InGaSnO5 (space group P2/m) by GW (G0W0 from r²SCAN) → calculated minimum vertical gap between the valence and conduction bands 3.82 eV, Z_VBM 0.77, QP weight at the CBM 0.84, calculated electronic band gap Eg with SOC included 3.81 eV, calculated minimum vertical band gap in the presence of SOC 3.82 eV
BaZnAsH (space group P3m1) by r²SCAN → formation energy from the elements -0.9 eV atom⁻¹